Computed values

Task: estimate the transition-state theory on HSE06-D3(BJ)//r²SCAN+rVV10 result for the reaction O-H* + SiH3(NSi2H6) → O-SiH2(NSi2H6)* + H2 on amorphous SiO2 with 4.1 OH per 100 Å² of surface (1.45 nm² surface unit cell, gas-phase pressure of 10 Pa) (remark: r2SCAN+rVV10 missed its lab check on sticking probabilities; one patch of a glass that a learned potential made; the slab has a lower form; with estimated vibrations).
Answer: log10 of the net rate per site in s⁻¹, ignoring competing reactions (150 °C) -9.8, log10 of the net rate per site in s⁻¹, ignoring competing reactions (250 °C) -8.3, log10 of the net rate per site in s⁻¹, ignoring competing reactions (350 °C) -7.3 and log10 of the net rate per site in s⁻¹, ignoring competing reactions (450 °C) -6.6

Q: What does rev-vdW-DF2//r²SCAN+rVV10 give for the etch step (*Si)GeH3 + H2O(g) → *SiH + GeH3(OH)(g) (H2O breaking the last Ge-Si back bond) on Si(111), with one H on each top Si atom (1.15 nm² cell) (remark: r2SCAN+rVV10 missed its lab check on barriers)?
A: The activation barrier (from the adsorbed state) is 1.69 eV, the transition-state energy (relative to the separated reactants) is 1.57 eV, the reverse barrier (from the adsorbed products) is 1.38 eV and the overall barrier (largest rise from any state to a later one, desorption included) is 1.69 eV.

Q: What does r²SCAN+rVV10 give for single-layer MoS2 with 8.6 adsorbed Cl atoms per nm² (simulation cell with a 1.40 nm² cross-section parallel to the surface) (remark: a rebuilt layer, which a real surface needn't reach)?
A: The number of broken back bonds in the cell is 14.

Q: What does RPBE//rev-vdW-DF2 give for Ru(Me-amd)2(CO)2 adsorbed on Ru(0001) precovered with 5.0 O per nm² (1.59 nm² cell, Me-amd: N,N'-dimethylacetamidinate) (remark: the same calculation in rev-vdW-DF2 missed its lab check on clean surfaces)?
A: The adsorption energy (negative if bound) is 0.60 eV and the change in adsorption energy from the clean surface (positive if weaker) is 0.77 eV.

Q: What does transition-state theory on ωB97M-V//r²SCAN+rVV10 give for the reaction [C6H5N]H* + HfCl4 → [C6H5N]HfCl3* + HCl at a full inhibitor layer of aniline (bound by aniline + OH* → C6H6N* + H2O; 2.3 per nm²), less one molecule per cell, on m-ZrO2(-111) hydroxylated with 4.5 bridging OH nm⁻² (1.33 nm² surface unit cell, gas-phase pressure of 10 Pa) (remark: not checked against measurements; a higher saddle may lie on the way; from a constrained structure, not a true saddle; with estimated vibrations)?
A: The log10 of the net rate per site in s⁻¹, ignoring competing reactions (150 °C) is -7.5, the log10 of the net rate per site in s⁻¹, ignoring competing reactions (250 °C) is -3.5 and the log10 of the net rate per site in s⁻¹, ignoring competing reactions (350 °C) is -0.9.

Q: What does ωB97X-D3(BJ) give for gaseous Zn(OMe)2⁺ (doublet, cation of: dimethoxozinc)?
A: The zero-point energy is 2.187 eV.

Task: estimate the RPBE on rescaled r²SCAN geometries result for a substrate-free layer, 0.66 nm thick, parallel to the (111) plane of Rh [Fm-3m, cubic] (3-atomic-layer slab, ordered N adsorption on the top side at a coverage of 8 × 10¹⁴ atoms/cm², conduction along [1-21] at 300 K) (remark: not checked against measurements; functionals differ widely on its moments).
Answer: ballistic conductance per width 11.9 G₀/nm, ballistic conductance per cross-sectional area 1.38 ×10¹⁵ S/m², ratio to the bulk's ballistic conductance per area 0.612, ratio to the bulk's conductivity (at the same constant relaxation time) 0.371 and ratio to the clean film's ballistic conductance (along the same crystal direction) 0.698

Task: estimate the r2SCAN result for an O atom (bonded to 2 In and 1 Ga; 3.03 Å from the defect) at interstitial H (charge -1; as H on metal; nearest metals Zn at 1.6 Å, Zn at 1.7 Å, Ga at 2.5 Å, Ga at 2.8 Å and In at 3.5 Å) in InGaZnO4 in the amorphous phase (remark: such values missed their lab check; a learned potential made the glass; usually not the lowest form at this charge; includes a lasting rearrangement of the glass).
Answer: quadrupole coupling C_Q of ¹⁷O 5.50 MHz and field-gradient asymmetry η 0.31

Q: What does PBEsol give for the clean GaN(10-10) surface with an adsorbed Pt_6 cluster (lowest-energy structure found, unreacted with the surface) (remark: the same calculation in r2SCAN+rVV10 missed its lab check; a larger cell may hold a lower, longer shape; the program warned about an electronic state)?
A: The binding energy per atom against free atoms (positive if bound) is 5.27 eV.

Task: estimate the r2SCAN result for Pca2_1 HfO2:(Al,Gd) with 3.12% Al and 3.12% Gd on the cation sublattice and 1.56% charge-compensating V_O on the O sublattice (zero stress, single Hf30AlGdO63 SQS, single domain, axis 1 ∥ long axis, axis 3 ∥ P (fluorite reference)) (remark: not checked against measurements).
Answer: piezoelectric constant e33 -1.35 C/m², piezoelectric constant e31 -1.98 C/m², piezoelectric constant e32 -1.40 C/m², piezoelectric constant e15 -0.30 C/m² and piezoelectric constant e24 0.66 C/m²

Q: What does DLPNO-CCSD(T)/CBS//B3LYP-D4 plus ωB97M-V/SMD solvation with no outer waters and a literature proton hydration energy give for the aqueous half-reaction [PtCl3(OH)(H2O)2] + 2 e⁻ ⇌ [PtCl3(OH)]²⁻ + 2 H2O (remark: the same calculation in ωB97M-V/SMD missed its lab check; the method's mean absolute error on like measurements is 0.29 V)?
A: The standard reduction potential vs SHE is 0.86 V.

Q: What does ωB97M-V//ωB97X-D3(BJ) give for Br⁻ formation from gaseous AlHBr by electron-induced ion-pair dissociation, leaving AlH⁺ (remark: not checked against measurements)?
A: The thermochemical threshold energy at 0 K is 7.74 eV.

Q: What does transition-state theory on r²SCAN+rVV10 give for MoO2Br2 adsorbed on a full inhibitor layer of aniline (bound by aniline → C6H6N* + ½ H2; 2.6 per nm²) on bare (110) face of molybdenum (cell footprint 1.54 nm²) (remark: not checked against measurements; the adsorbed precursor has a lower state, perhaps behind a barrier; the inhibitors move aside, over an unknown barrier; with estimated vibrations)?
A: The Arrhenius activation energy of molecular desorption (400 °C) is 1.29 eV, the log10 of the prefactor of molecular desorption in s⁻¹ (400 °C) is 18.2, the log10 of the rate constant of molecular desorption in s⁻¹ (250 °C) is 5.8, the log10 of the rate constant of molecular desorption in s⁻¹ (400 °C) is 8.6 and the log10 of the rate constant of molecular desorption in s⁻¹ (550 °C) is 10.3.

Task: estimate the r2SCAN result for an O atom (bonded to 1 In and 2 Ga; 2.92 Å from the defect) at an O vacancy (charge 0; the missing O was bonded to 1 In, 2 Ga and 1 Zn; nearest metals Ga at 1.6 Å, In at 1.6 Å, Zn at 1.9 Å, Ga at 3.2 Å and Ga at 3.2 Å) in amorphous phase of In-Ga-Zn-O with 1:2:1 cation stoichiometry (remark: not checked against measurements; a learned potential made the glass; includes a lasting rearrangement of the glass; with the core hole its sign may differ).
Answer: initial-state O 1s binding-energy shift (relative to its element's mean in the defect-free film) -0.27 eV and initial-state O 1s binding-energy shift (relative to the same atom without the defect) -0.45 eV

Q: What does r²SCAN+rVV10//rev-vdW-DF2 give for Cp/Si-terminated CoSi2(111) (1.12 nm² of surface per periodic cell) (remark: not checked against measurements; the surface itself rearranges; the thin slab's top layer has slid)?
A: The mean formation energy per adsorbate (3.6 per nm², against CH4(g) and H2(g)) is 6.15 eV and the mean formation energy per adsorbate (5.4 per nm², against CH4(g) and H2(g)) is 6.61 eV.

Q: What does LDA give for perovskite SrTiO3 with 2 substitutional Al_Ti and 1 V_O in 4 formula units (lowest arrangement found, stress-free, space group P4/mmm, pseudocubic axes a ≤ b ≤ c, single domain at 0 K and fixed strain) (remark: the same calculation in r2SCAN+rVV10 missed its lab check; omits the quantum motion that keeps real SrTiO3 non-polar)?
A: The permittivity between fields of ±1 MV/cm (along c) is 60.1, the polarization induced by 1 MV/cm (along c) is 5.23 μC/cm² and the energy density stored at 1 MV/cm (along c) is 2.56 J/cm³.